Computed values

r2SCAN meta-GGA predicts that monoclinic LaLu(BO$_3$)$_2$(10$\bar{1}$) (P2$_1$/m) has a surface energy σ of 0.81 J/m^2.